Simulation summary

* K2FeGeTe4 (I-42m), +1% uniaxial strain along [001], other dimensions held: SevenNet-l3i5+D3(BJ) (machine-learned potential) wavenumber of the lowest-lying optical phonon at the Brillouin zone centre (negative if imaginary) 38.56 cm-1
* CuHf2Pd (Fm-3m): PET-OMat-S (machine-learned potential) wavenumber of the lowest-lying optical phonon at the Brillouin zone centre (negative if imaginary) 69.40 cm-1
* Ba2InMg3 (R-3m), in the unit cell of Ba2Mg3Al: r²SCAN wavenumber of the lowest-lying optical phonon at the Brillouin zone centre (negative if imaginary) 79.65 cm-1
* Sr2GeO4 (Ama2): r²SCAN wavenumber of the lowest-lying optical phonon at the Brillouin zone centre (negative if imaginary) 71.70 cm-1, average ε∞ 3.171, n∞ (orientational average) 1.781
* As2Ba2Sr (P-3m1), (0001) in-plane biaxial strain of -0.75%: PET-OMAD-S (machine-learned potential) wavenumber of the lowest-lying optical phonon at the Brillouin zone centre (negative if imaginary) 67.00 cm-1
* Ca2Co4B4ON (Cmmm), -2.4% uniaxial strain along [100]: GGA-PBEsol wavenumber of the lowest-lying optical phonon at the Brillouin zone centre (negative if imaginary) 176.0 cm-1
* HfW (Fd-3m): HISS wavenumber of the lowest-lying optical phonon at the Brillouin zone centre (negative if imaginary) 107.0 cm-1
* BiAuTe2 (R-3m): GGA-PBEsol wavenumber of the lowest-lying optical phonon at the Brillouin zone centre (negative if imaginary) 28.75 cm-1
* CaMg5P4 (P-3m1), biaxially strained by +2.4% in the (0001) plane, cell otherwise fixed: GGA-PBEsol wavenumber of the lowest-lying optical phonon at the Brillouin zone centre (negative if imaginary) 82.64 cm-1, average ε∞ 8.864, n∞ (orientational average) 2.977, optical anisotropy Δn (ne − no) 0.087
* TiO (P-62m), -2.4% biaxial strain in the (10-10) plane: HSE wavenumber of the lowest-lying optical phonon at the Brillouin zone centre (negative if imaginary) 268.8 cm-1
* Ba2F2Nb2OSe2 (I4/mmm): MACE-MPA-0 (machine-learned potential) wavenumber of the lowest-lying optical phonon at the Brillouin zone centre (negative if imaginary) -83.98 cm-1
* Ti3Al5 (Pmmm): r²SCAN wavenumber of the lowest-lying optical phonon at the Brillouin zone centre (negative if imaginary) 190.3 cm-1
* AuCu3Zn4 (P4/mmm): r²SCAN wavenumber of the lowest-lying optical phonon at the Brillouin zone centre (negative if imaginary) 78.23 cm-1
* ZrPtNi4 (F-43m), at 7.5 GPa: MACE-MPA-0 (machine-learned potential) wavenumber of the lowest-lying optical phonon at the Brillouin zone centre (negative if imaginary) 112.0 cm-1
* zircon-type ScVO4 (I41/amd): r²SCAN+D3(BJ)-ATM wavenumber of the lowest-lying optical phonon at the Brillouin zone centre (negative if imaginary) 99.51 cm-1, average ε∞ 4.671, n∞ (orientational average) 2.161, optical anisotropy Δn (ne − no) 0.186
* Cd4S6SeZn3 (R3m), (0001) in-plane biaxial strain of +1%: GGA-PBEsol wavenumber of the lowest-lying optical phonon at the Brillouin zone centre (negative if imaginary) 24.76 cm-1
* NaMg4SbBi2 (P4/mmm): r²SCAN wavenumber of the lowest-lying optical phonon at the Brillouin zone centre (negative if imaginary) -40.96 cm-1
* CGeSi10 (P3m1): SOGGA wavenumber of the lowest-lying optical phonon at the Brillouin zone centre (negative if imaginary) 60.02 cm-1
* BaMgSb (I4/mmm): r²SCAN wavenumber of the lowest-lying optical phonon at the Brillouin zone centre (negative if imaginary) 52.28 cm-1
* Ga3GeTi4Y4 (I4mm), in the unit cell of Y4Ti4Si3Ge: r²SCAN wavenumber of the lowest-lying optical phonon at the Brillouin zone centre (negative if imaginary) 99.46 cm-1
* MoS4Ti (R3m), uniaxial ε_[1-100] = -2.4%, ε⊥ = 0: rVV10 wavenumber of the lowest-lying optical phonon at the Brillouin zone centre (negative if imaginary) 32.06 cm-1
* CaCdCu4O6 (Pmm2), -1.5% biaxial strain in the (100) plane: PET-OMAD-S (machine-learned potential) wavenumber of the lowest-lying optical phonon at the Brillouin zone centre (negative if imaginary) 72.73 cm-1
* Sr4GeTeI2 (P2/m): rev-vdW-DF2 wavenumber of the lowest-lying optical phonon at the Brillouin zone centre (negative if imaginary) 39.70 cm-1
* Co2NbSi2Ta (P-4m2): WC wavenumber of the lowest-lying optical phonon at the Brillouin zone centre (negative if imaginary) 149.6 cm-1